Simulation summary

Compound	System	Method	Remark	Mean energy of the minority-spin Ce f level in the conduction band (above the valence band edge) [eV]	Bottom of the minority-spin Ce f level in the conduction band (above the valence band edge) [eV]	Top of the minority-spin Ce f level in the conduction band (above the valence band edge) [eV]	Filling of the minority-spin Ce f level in the conduction band [%]	Share on Ce of the minority-spin Ce f level in the conduction band [%]
Ce-doped β-Ga$_2$O$_3$ (C2/m, 2.5% of Ga sites substituted, 9.5×10²⁰ cm⁻³)	periodically repeated neutral dopants, site with 6 O neighbors, r2SCAN lattice constants of the pristine host, no SOC	r2SCAN meta-GGA	not checked against measurements; dopant states pin the Fermi level, so the carrier count is an estimate	5.47	5.19	6.04	0.0	85
cerium-doped R3m InGaZnO$_4$ with a dopant concentration of 3.1×10²¹ cm⁻³ (25% of the indium sites)	crystalline, Ga and Zn in distinct layers, ordered neutral dopants, lattice constants fixed at pristine r2SCAN values, SOC neglected	LAK on r2SCAN geometries	not checked against measurements; dopant states pin the Fermi level, so the carrier count is an estimate	5.27	5.04	5.78	0.0	90